Calculated properties

thermal ALD of MoSi2 on Si-terminated hexagonal MoSi2(10-11) from Mo(CO)6, then SiH4, doses: 10 Pa for 2 s then 100 Pa for 10 s, with 5 s purges | a mean-field microkinetic model on optB88-vdW//rev-vdW-DF2 (worse than guessing on published processes) (remark: this model missed its lab check; the model has no sink for the precursor's carbon, so any that stays limits growth; no growth of MoSi2; that may be false, as this functional puts deposition too far uphill) | net Mo growth per cycle (400 °C): 0.00 atoms/nm² | net Si growth per cycle (400 °C): 0.00 atoms/nm²